First-principles data

## layered hexagonal AlN (P63/mmc), C substituting for N, 1 in 24
r²SCAN results
lattice parameter a: 3.295 angstrom
c-axis lattice parameter: 4.154 angstrom
average nearest-neighbor distance at the 5-coordinate dopant site: 2.014 angstrom
relative change in volume per atom: 0.832 %

## Be₂Cu (Fd-3m, #227), palladium at the copper position, 12.5% Pd
PBE results
lattice parameter a: 6.052 angstrom
average nearest-neighbor distance at the 16-coordinate dopant site: 2.549 angstrom
relative change in volume per atom: 1.507 %

## YTlBr₄ (Cmmm, #65)
PBEsol results
lattice parameter a: 10.20 angstrom
lattice parameter b: 10.46 angstrom
c-axis lattice parameter: 4.226 angstrom
ρ: 4.512 g/cc
mean distance to the closest neighbouring atom: 2.832 angstrom
smallest interatomic separation: 2.719 angstrom

## NiAs-type manganese antimonide (P6₃/mmc, #194)
PBE results
lattice parameter a: 4.096 angstrom
c-axis lattice parameter: 5.594 angstrom
ρ: 7.221 g/cc
mean distance to the closest neighbouring atom: 2.747 angstrom
average distance from Sb to its 6 nearest neighbors: 2.747 angstrom
experiment: a = 4.15, c = 5.78 Å (NiAs type, 298 K), density 6.9 g/cm³ (hexagonal, 298 K)

## NbSnS₂ (P6₃/mmc, #194), selenium at the sulfur position, 1 in 16
PBEsol results
lattice parameter a: 3.302 angstrom
c-axis lattice parameter: 17.38 angstrom
average nearest-neighbor distance at the 3-coordinate dopant site: 2.562 angstrom
relative change in volume per atom: 0.741 %

## HfZrS₂Se₂ (P3m1, #156), indium at the hafnium position, under +2.4% of biaxial strain in the (0001) plane, 25% In
PBE+D3(BJ) results
lattice parameter a: 3.759 angstrom
c-axis lattice parameter: 11.61 angstrom
average nearest-neighbor distance at the 6-coordinate dopant site: 2.707 angstrom
relative change in volume per atom: -0.677 %

## NaLiH₄N₂ (Fdd2, #43)
PBEsol results
remark: doubtful
lattice parameter a: 7.409 angstrom

## ordered W₀.₅Mo₀.₅N (Pmm2, #25), niobium at the molybdenum position, 1 in 8
PBEsol results
lattice parameter a: 2.851 angstrom
lattice parameter b: 2.851 angstrom
c-axis lattice parameter: 4.951 angstrom
average nearest-neighbor distance at the 6-coordinate dopant site: 2.186 angstrom
relative change in volume per atom: 0.395 %

## LiAgF₂ (P3m1, #156), lead at the silver position, 1 in 9
PBE results
lattice parameter a: 3.196 angstrom
c-axis lattice parameter: 6.307 angstrom
average nearest-neighbor distance at the 4-coordinate dopant site: 2.389 angstrom
relative change in volume per atom: 3.930 %

## tin nitride (I4₁/amd, #141)
r²SCAN results
lattice parameter a: 6.397 angstrom
c-axis lattice parameter: 9.045 angstrom

## InGaAl₂O₆ (R3, #146)
r²SCAN results
lattice parameter a: 4.997 angstrom
c-axis lattice parameter: 13.56 angstrom

## AgAlTe2 (R-3m)
PBE results
lattice parameter a: 4.092 angstrom
c-axis lattice parameter: 20.73 angstrom